Simulation summary

Calculations on Nb₄Ti (space group #12) (uniaxial [100] strain of +1.6%) with DFT (r2SCAN) yield a V/N of 18 A^3/atom.
With rev-vdW-DF2, we obtain for Nb₃PtS₆Se₂ (space group #156) a formation energy from the elements of -0.9 eV per atom.
Calculations on Pt₇Ta₆ (space group #166) with EAM (force field) yield a modulus of rigidity (Hill average) of 45.68 GPa, a Young's modulus (Voigt–Reuss–Hill average) of 126.9 GPa, a single-crystal elastic constant C11 of 263.3 GPa, a single-crystal elastic constant C12 of 157.6 GPa, a single-crystal elastic constant C13 of 152.0 GPa and a single-crystal elastic constant C33 of 260.5 GPa.
Calculations on La₂LiMgRu₂Si₄ (space group #21) (biaxially strained by -1.5% in the (001) plane) with vdW-DF2 yield a V/N of 19 A^3/atom.